First-principles data

tetragonal CuGa2AsS2 (001) surface (I-4m2), slab: large by the study of adsorption in HSE06+D4 (starting from r2SCAN's structures) → adsorption energy of O by HSE06+D4 2.03 eV, adsorption energy of S by HSE06+D4 1.07 eV, adsorption energy of O less that of S by HSE06+D4 0.956 eV
rhombohedral Ag8RuV7F48 (R-3) by HSE → calculated band gap 2.07 eV
orthorhombic UAl5 (Cmmm) by r²SCAN → calculated band gap 0.00 eV
triclinic Rb2MgMoO2(PO4)2 (P1) by r²SCAN → calculated band gap 2.62 eV
tetragonal Hf2ReGa (P4/mmm) by r²SCAN → bulk modulus 169 GPa
tetragonal VO(PO4) (P4/nmm) by r²SCAN → net magnetic moment 0.00 μB per atom
monoclinic Zr2CuSi2 (20-1) surface (C2/m) by r2SCAN+rVV10 → work function 3.32 eV
cubic Nb3Cr3N (Fd-3m) by GGA-PBEsol → density 8.14 g/cm³, energy above competing phases 15 meV/atom, states at Fermi level 1.11 per eV per atom
Hg6Si2O7 (C2/m), (10-1) surface by r²SCAN → surface energy 0.43 J/m²
rhombohedral Ba2Hf7O16 (R-3) by r2SCAN+rVV10 → elongation of the equilibrium shape 1.41, flatness of the equilibrium shape 1, share of the equilibrium shape on its main form of face 84 %, mean surface energy of the equilibrium shape 1.18 J/m², formation energy of a 5 nm particle -3.625 eV per atom, sphericity of the equilibrium shape 0.836
cubic Sr7PdSn8F48 (Fm-3m) by r2SCAN0 → volume 20.2 Å³ per atom
YZr4N5 (Immm) by r²SCAN → bulk modulus 242 GPa
orthorhombic MgBe2Se3 (Cmc21) by HSE → calculated band gap 4.38 eV
cubic Cu32B (Pm-3m), no spin by r²SCAN → volume 11.4 Å³ per atom
monoclinic Ge3Se2S (C2/m) by HSE06+D3 → density 5.56 g/cm³, energy above competing phases 81 meV/atom
tetragonal Ca5Sn3O (112) surface (I4/mcm) by r²SCAN → surface energy 0.66 J/m²